Calculated properties

Q: What does HSE06 hybrid DFT give for Rb4U5O15 (P4/mmm, tetragonal)?
A: The computed bandgap is 2.98 eV.

Q: What does r2SCAN meta-GGA give for La2ScTiGe2 (Immm, orthorhombic)?
A: The maximum on-site magnetic moment is 1.17 Bohr magnetons, the saturation magnetization is 0.25 T, the absolute spin polarisation at the Fermi level is 71 % and the energy of the lowest non-ferromagnetic order relative to the ferromagnetic state is 6 meV per magnetic atom.

Task: estimate the r2SCAN meta-GGA result for MgPt3Cu2 (Cmmm, orthorhombic).
Answer: formation energy per atom -0.44 eV/atom

Q: What does r2SCAN meta-GGA give for InGa2AlO6 (C2/m, monoclinic)?
A: The volume per atom is 11.1 Å3/atom.

Task: estimate the r2SCAN+rVV10 result for the (-211) facet of Ca4MgSn5F30 (P-1, triclinic) (atoms: as cut, against: CdTe).
Answer: IE (semilocal DFT) 10.82 eV, EA (semi-local DFT) 4.67 eV, electron injection barrier from CdTe (non-hybrid DFT) -0.34 eV, hole barrier height Φh from CdTe (semilocal DFT) 5.32 eV and lower of the electron and hole injection barriers from CdTe in non-hybrid DFT -0.34 eV

Task: estimate the r2SCAN+rVV10 result for the (101) facet of CaSn2Bi (Cmcm, orthorhombic).
Answer: specific surface energy 0.62 J/m^2

Q: What does r2SCAN meta-GGA give for the (0001) surface of TiB4O2N4 (P3)?
A: The specific surface energy is 0.06 J/m^2.

Q: What does r2SCAN meta-GGA give for the (310) facet of TiRuO4 (Cmmm, orthorhombic)?
A: The specific surface energy is 1.19 J/m^2.

Q: What does r2SCAN meta-GGA give for the (10-10) surface of MgNi3B2 (P6222) (no spin)?
A: The specific surface energy is 2.05 J/m^2.

Task: estimate the DFT-LDA result for BaThSbS (P4/nmm, tetragonal).
Answer: total magnetic moment per atom 0.00 μ_B/atom

Task: estimate the HSE06 hybrid DFT result for Rb4Hf3Te8 (R-3m).
Answer: computed bandgap 0.70 eV

Q: What does r2SCAN+rVV10 give for K5LiIn2NHS5 (P1, triclinic)?
A: The total magnetic moment per atom is 0.00 μ_B/atom.

Q: What does r2SCAN meta-GGA give for Sm5Pt2Bi (I4/mcm) (remark: 4f moments left out)?
A: The total magnetic moment per atom is 0.00 μ_B/atom.

Task: estimate the r2SCAN meta-GGA result for the (10-10) facet of La6RuGa2 (P-62m, hexagonal).
Answer: WF 2.38 eV

Q: What does BEEF-vdW, on RPBE's structures give for the (011) facet of RuSi (Pnma, orthorhombic)?
A: The H adsorption energy (BEEF-vdW) is -0.23 eV.

Task: estimate the r2SCAN meta-GGA result for CrGa4 (Im-3m, cubic).
Answer: total magnetic moment per atom 0.00 μ_B/atom